PBEsol run on K2LiCrF6 (space group Fm-3m) finished: largest local spin magnetic moment μ_spin = 2.780 Bohr magnetons